We ran B2GP-PLYP-D3(BJ)//ωB97X-D3(BJ) on the gas-phase ion-pair formation e⁻ + Ta(SiMe3)F4 → Ta(SiMe3)F3⁺ + F⁻ + e⁻ (remark: not checked against measurements) and found that its thermochemical threshold energy at 0 K is 9.34 eV.
We ran r2SCAN+rVV10 on an antiparallel bilayer of GaS with its upper layer shifted 7/12 of the cell's long diagonal from AbbA AccA stacking (sites lettered from the bottom, anions in capitals, AbbA BaaB is at 1/3) (remark: not checked against measurements) and found that its energy relative to AbbA BaaB stacking is 10.23 meV per unit cell and its interlayer spacing between the facing atomic planes is 3.253 Å.
We ran ωB97M-V//ωB97X-D3(BJ) on gaseous NHBr (name: bromohydridonitrogen) and found that its change in the anion's energy on relaxing from the neutral's geometry (the anion is in loosely held pieces) is -0.29 eV.
When an O atom (bonded to 4 Zn; 3.30 Å from the defect) at an O vacancy holding one H (charge -1; as H on metal; the missing O was bonded to 1 In, 1 Ga and 1 Zn; nearest metals Ga at 1.8 Å, Zn at 2.1 Å, In at 2.7 Å, In at 3.0 Å and Zn at 3.0 Å) in amorphous In-Ga-Zn oxide (In:Ga:Zn = 5:1:6) is calculated with r2SCAN (remark: not checked against measurements; a learned potential made the glass; it may ionize in a larger cell; metals trap two of the electrons, and in HSE06 such forms are almost never as stable as charge +1; includes a lasting rearrangement of the glass; without the cell's charged background, about 0.2 eV higher per unit of positive charge; with the core hole its sign may differ), the initial-state O 1s binding-energy shift (relative to its element's mean in the defect-free film) is 0.22 eV and the initial-state O 1s binding-energy shift (relative to the same atom without the defect) is -0.01 eV.
We ran PBE0-D3(BJ)//ωB97X-D3(BJ) on the gas-phase dissociative electron attachment e⁻ + OsO2F2 → OsO2F⁻ + F (remark: not checked against measurements) and found that its thermochemical threshold energy at 0 K is 0.86 eV.
We ran r2SCAN on an O atom (bonded to 1 In, 1 Ga and 2 Zn; 3.54 Å from the defect) at an O vacancy holding two H (charge +2; as one H on metal and a hydroxyl; the missing O was bonded to 2 In and 2 Zn; nearest metals Zn at 1.8 Å, In at 2.1 Å, In at 2.4 Å, Zn at 3.0 Å and Ga at 3.4 Å) in a-InGaZnO (In:Ga:Zn = 1:1:2) (remark: such values missed their lab check; a learned potential made the glass; the sign means little, as η is near 1) and found that its quadrupole coupling C_Q of ¹⁷O is 3.47 MHz and its field-gradient asymmetry η is 0.95.
We ran RPBE + transition-state theory with a kT/h prefactor on a near-interface N dangling bond with three Ga back bonds for Si₃N₄ on polar-oriented GaN (0.8 Å into the GaN from interface 2, the N face, (000-1), of GaN against Si3N4, total charge 0, reaction: N-H → bare N + H on a nearby anion) (remark: one path at one site in one model; not checked against measurements) and found that its log10 of the zero-point-corrected forward rate per second (at 125 °C) is 8.0, its log10 of the zero-point-corrected forward rate per second (at 400 °C) is 10.2, its log10 of the zero-point-corrected reverse rate per second (at 125 °C) is 9.3 and its log10 of the zero-point-corrected reverse rate per second (at 400 °C) is 11.0.
We ran transition-state theory on ωB97M(2)//PBE0-D3(BJ) on the gas-phase reaction Zn(OMe)2 → ZnH(OMe) + HCHO (remark: not checked against measurements) and found that its log10 of the high-pressure rate constant in s⁻¹ (200 °C) is -5.0, its log10 of the high-pressure rate constant in s⁻¹ (300 °C) is -1.8 and its log10 of the high-pressure rate constant in s⁻¹ (400 °C) is 0.4.
We ran r2SCAN+rVV10 on the etch step *CuBr + *Br → CuBr2(g) (the Cu is an adatom, and takes Br from the terrace) on Cu(100) whose terrace holds 1.0 Br atoms per nm² (1.01 nm² slab cell) (remark: not checked against measurements; a higher saddle may lie on the way) and found that its activation barrier is 0.17 eV and its reverse barrier (from the adsorbed products) is 0.08 eV.
We ran r2SCAN-D4//ωB97X-D3(BJ) on the gas-phase dissociative electron attachment e⁻ + Ta(NtBu)H2 → TaH2 + NtBu⁻ (remark: not checked against measurements; a ground state's spin is unsure) and found that its thermochemical threshold energy at 0 K is 5.99 eV.
When the reaction Al(TMEDA)* + 3 F* → Al vacancy + AlF3(TMEDA)(g) (TMEDA = tetramethylethylenediamine) at a top Al atom (originally bonded to 4 F and 2 O) on amorphous AlOF (in a rebuilt form of the surface, 1.39 nm² cell) is calculated with ωB97M-V//r2SCAN+rVV10 (remark: not checked against measurements; a state may be metastable; one site of one small amorphous model), the desorption energy of the etch product is 4.94 eV.
When a 5-atom Cu cluster on bare hexagonal La2O3(0001) (most stable structure located, not reacted with the substrate) is calculated with r2SCAN+rVV10 (remark: this method missed its lab check), the binding energy per atom against isolated adatoms (positive if bound) is 1.29 eV, the energy to detach one atom as an isolated adatom is 1.66 eV, the energy per atom relative to the bulk metal is 1.44 eV, the binding energy per atom against free atoms (positive if bound) is 2.69 eV and the energy to split into adsorbed clusters of 3 and 2 atoms is 1.79 eV.